DFT results

- BeCdGe2P4 (No. 82), Cd vacancy defect: r²SCAN with HSE06 band edges (remark: further charges may be stable) zero-phonon line energy E_ZPL for capture of an electron by the defect with charge +1 1.19 eV, lattice relaxation energy for electron capture by the +1 charge state 0.23 eV, mean phonon energy of the q → q − 1 electron-capture transition with q = +1 28 meV, lower bound on the Huang–Rhys factor S for electron capture in charge state +1 8.0, classical electron capture barrier for charge state +1 1.04 eV, emission maximum assuming radiative electron capture by a center of charge +1 0.97 eV
- NdMn2Si2 (No. 139), (001)-oriented surface, terminated by a half layer of Nd, with Si beneath: DFT-r2SCAN E_vac − E_F 2.49 eV
- Ba3Pd20O40 (No. 8): DFT-r2SCAN nearest-neighbour Pd–O distance 1.97 Å, nearest-neighbour Ba–O distance 2.72 Å
- Cd3BeSe4 (No. 215), substitutional vanadium impurity at the Cd site: DFT-HSE06 ε(+1/0) − E_v 1.20 eV, E_c − ε(+1/0) 0.92 eV
- PtS (No. 84), neutral S vacancy defect, S-rich: DFT-r2SCAN E_f (unrelaxed) 4.24 eV, change in total magnetic moment 0.0 μB
- TaVO4 (No. 14), (10-1)-oriented surface, terminated by 2 O, with TaV beneath, from the bulk band edges: DFT-HSE06 electron affinity (EA) 4.86 eV
- parawollastonite (CaSiO3) (P21/c), P on Si's site, site 4e at 0.23 0.16 0.91: DFT-HSE06 ε(+1/-1) − E_v 5.23 eV, E_c − ε(+1/-1) 1.48 eV
- MgBeO2 (No. 33), substitutional Tb impurity at the Mg site: r²SCAN with HSE06 band edges (remark: further charges may be stable) luminescence band width at 300 K for capture of a hole by the defect with charge 0 0.81 eV